Simulation summary

| Crystal | Symmetry | Case | Method | Result |
|---|---|---|---|---|
| Fe3Co | P4/mmm | - | r²SCAN+DMFT at 600 K with a fixed double counting | relative change in resistivity for a tenfold reduction in the assumed scattering rate 11 %; DMFT-calculated S²/ρ in the PM phase at 600 K 0.0 μW/(cm K²); electronic contribution to the thermal conductivity of the paramagnetic phase at 600 K (DMFT) 20.6 W/(m·K) |
| Mo5Mn | P4/mmm | double counting: fixed, bands: r2scan, kelvin: 600 | r²SCAN+DMFT at 600 K with a fixed double counting | relative change in resistivity for a tenfold reduction in the assumed scattering rate 66 % |
| YTi2Fe9 | R-3m | j: 1.6, double counting: fixed, bands: r2scan, kelvin: 600 | r²SCAN+DMFT at 600 K with J = 1.6 eV and a fixed double counting | relative change in resistivity for a tenfold reduction in the assumed scattering rate 1 %; DMFT-calculated S²/ρ in the PM phase at 600 K 0.0 μW/(cm K²); electronic contribution to the thermal conductivity of the paramagnetic phase at 600 K (DMFT) 9.9 W/(m·K) |
| VCr8 | I4/mmm | - | r²SCAN+DMFT at 600 K with a fixed double counting | relative change in resistivity for a tenfold reduction in the assumed scattering rate 87 % |
| Mn3Sn2 | Pnma | - | r²SCAN+DMFT at 600 K with a fixed double counting | relative change in resistivity for a tenfold reduction in the assumed scattering rate 1 %; DMFT-calculated S²/ρ in the PM phase at 600 K 0.1 μW/(cm K²); electronic contribution to the thermal conductivity at 600 K (DMFT) 6.48 W/(m·K) |
| Sc2Ti2N3 | C2/m | - | r²SCAN+DMFT at 600 K | relative change in resistivity for a tenfold reduction in the assumed scattering rate 87 % |
| Co13Ir2 | P-1 | - | r²SCAN+DMFT at 600 K with a fixed double counting | relative change in resistivity for a tenfold reduction in the assumed scattering rate 44 %; electronic contribution to the thermal conductivity of the paramagnetic phase at 600 K (DMFT) 49.1 W/(m·K) |
| Mn3Al2B2 | Cmmm | - | r²SCAN+DMFT at 600 K with a fixed double counting | relative change in resistivity for a tenfold reduction in the assumed scattering rate 21 %; electronic contribution to the thermal conductivity of the paramagnetic phase at 600 K (DMFT) 8.4 W/(m·K) |
| Mn2Co3Al | Cmmm | - | r²SCAN+DMFT at 600 K with a fixed double counting | relative change in resistivity for a tenfold reduction in the assumed scattering rate 6 %; DMFT-calculated S²/ρ in the PM phase at 600 K 1.6 μW/(cm K²); electronic contribution to the thermal conductivity of the paramagnetic phase at 600 K (DMFT) 9.5 W/(m·K) |
| FeNi6Ge | Fm-3m | double counting: fixed, bands: r2scan, kelvin: 600 | r²SCAN+DMFT at 600 K with a fixed double counting | relative change in resistivity for a tenfold reduction in the assumed scattering rate 28 %; DMFT-calculated S²/ρ in the PM phase at 600 K 0.9 μW/(cm K²); electronic contribution to the thermal conductivity of the paramagnetic phase at 600 K (DMFT) 13.8 W/(m·K) |
| MnCoGa2 | P4/mmm | - | r²SCAN+DMFT at 600 K with a fixed double counting | relative change in resistivity for a tenfold reduction in the assumed scattering rate 8 %; DMFT-calculated S²/ρ in the PM phase at 600 K 0.1 μW/(cm K²); electronic contribution to the thermal conductivity of the paramagnetic phase at 600 K (DMFT) 9.2 W/(m·K) |
| RbMn2Te4 | P2/m | - | r²SCAN+DMFT at 600 K with a fixed double counting | relative change in resistivity for a tenfold reduction in the assumed scattering rate 24 %; electronic contribution to the thermal conductivity of the paramagnetic phase at 600 K (DMFT) 5.1 W/(m·K) |